First-principles data

HISS run on O vacancy with extra N near the Ga-terminated GaAs(001)/Al₂O₃ interface, 0.1 Å into the amorphous Al2O3 from interface 1, the upper cation-terminated (001) face of GaAs against Al2O3 (remark: one site in one model; includes a wider rearrangement of the stack; not checked against measurements) finished: energy required to remove the N atom to a free neutral atom at fixed defect charge 0 = 4.92 eV, Eb vs. free N atom (EF = Ec of GaAs, > 0 if bound) = 6.37 eV
HISS run on V_O with added N near the a-La₂O₃/a-HfO₂ interface, d_int = 0.5 Å (in a-HfO₂, from interface #1) (remark: one site in one model; includes a wider rearrangement of the stack; not checked against measurements) finished: energy required to remove the N atom to a free neutral atom at fixed defect charge +1 = 4.33 eV
HISS run on sulfur vacancy with an added nitrogen atom near the interface of amorphous HfO₂ deposited on monolayer MoS₂, 1.5 Å from interface 1 in monolayer MoS₂ (remark: one site in one model; not checked against measurements) finished: energy required to remove the N atom to a free neutral atom at fixed defect charge +1 = 5.36 eV, energy required to remove the N atom to a free neutral atom at fixed defect charge 0 = 5.41 eV, energy to remove the bound N as a free atom, with EF at the VBM of monolayer MoS₂ = 5.36 eV, N binding energy vs. the free atom, positive when bound, EF at the 1L-MoS₂ mid-gap = 5.58 eV, Eb relative to an isolated N atom (positive if bound), EF at the conduction-band minimum of monolayer MoS₂ = 5.45 eV
HSE06 run on regular As-As bond with an added N atom near the Al₂O₃/As-terminated In₀.₅Ga₀.₅As(001) interface, depth 1.2 Å in the In₀.₅Ga₀.₅As, upper As-terminated (001) face against Al₂O₃, interface 1 (remark: one site in one model; includes a wider rearrangement of the stack; not checked against measurements) finished: energy required to remove the N atom to a free neutral atom at fixed defect charge +1 = 3.79 eV, energy required to remove the N atom to a free neutral atom at fixed defect charge 0 = 3.38 eV, binding energy relative to an isolated N atom (positive if bound) with the Fermi level at the valence band maximum of In₀.₅Ga₀.₅As = 3.61 eV
HSE06 run on an O vacancy with added N near the interface of La-doped HfO2/SiO2 on Si(001), 0.2 Å into the amorphous HfO2 from interface 2, the first interface of SiO2 with HfO2 (remark: one site in one model; not checked against measurements) finished: energy required to remove the N atom to a free neutral atom at fixed defect charge +1 = 2.77 eV, energy required to remove the N atom to a free neutral atom at fixed defect charge 0 = 5.07 eV
r2SCAN run on V_O–N pair near the amorphous SiO₂/β-Ga₂O₃(2̄01) heterointerface, 1.0 Å deep, β-Ga₂O₃ side of interface 1 (remark: one site in one model; the passivant doesn't stay bonded at the defect; includes a wider rearrangement of the stack; not checked against measurements) finished: binding energy (positive if bound) relative to a free N atom (Fermi level at the VBM of β-Ga2O3) = 4.95 eV